First-principles data

ordered BaMg2.5Zn2.5 [Pmmm, No. 47]; r²SCAN; heat of formation -0.15 eV per atom
MnFeCl5 [C2/c, No. 15]; r2SCAN+U+rVV10; heat of formation -1.23 eV per atom